aminated m-HfO2(001) surface with bridging NH2 and bridging OH coverages of 3.8 and 3.8 nm⁻², respectively, surface Hf atom (bonded to 5 O and N, and to O of the adsorbate; 1.2 Å below the adsorbate-free surface's top heavy atom) beside reacted hexafluoroacetylacetone (enol) (split into C5HF6O2 (on Hf) and H (on O)), at a coverage of 0.95/nm²; r²SCAN ΔSCF on r²SCAN+rVV10 geometries (remark: its lab check passed, but had no case like this; the surface is metastable, as it has a lower form; other products may be lower; less sure for a transition metal in a compound); ΔEB(Hf 4f7/2) relative to the substrate line: 0.26 eV; Hf 4f7/2 core-level shift excluding final-state screening, relative to the same line of the substrate: 0.15 eV; final-state contribution to the Hf 4f7/2 core-level shift relative to the substrate peak: 0.11 eV